Calculated properties

When an O atom (bonded to 2 In and 1 Zn; 3.86 Å from the defect) at an O vacancy holding one H (charge -1; as H on metal; the missing O was bonded to 2 Ga and 1 Zn; nearest metals Zn at 1.6 Å, Ga at 1.8 Å, Ga at 1.9 Å, Zn at 3.2 Å and In at 3.3 Å) in amorphous InGaZnO4 (a-InGaZnO4) is calculated with r2SCAN meta-GGA (remark: not checked against measurements; a learned potential made the glass; it may ionize in a larger cell; metals trap two of the electrons, and in HSE06 such forms are almost never as stable as charge +1; without the cell's charged background, about 0.2 eV higher per unit of positive charge; with the core hole its sign may differ), the initial-state O 1s core-level binding energy shift relative to the O average in the defect-free film is -0.22 eV and the initial-state O 1s core-level binding energy shift relative to the same atom in the defect-free structure is 0.00 eV.